Calculated properties

across-type hop 12 of one Si atom along Si²⁺–O–C at the Si(110)–SiO2 boundary (model D, 134° Si–O–Si bridge with its Si³⁺ replaced by C); DFT-HSE06; formation energy relative to the atom in crystalline Si 2.49 eV; energy change in the hop -0.930 eV